Within DFT (r2SCAN), Ta at the Hf position (Ta_Hf) (site 2 of 2) in Hf₃WSi₈ (Amm2) (site fraction 1/12) (remark: doubtful: the cells may differ in a second way, such as a distortion that only some of them made, so their differences needn't come from the stated change) is found to have a density of states within about 0.4 eV of the Fermi level of 0.344 states/eV per atom.
Within DFT (r2SCAN), IrPt (R-3m) is found to have a density of states within about 0.4 eV of the Fermi level of 1.259 states/eV per atom.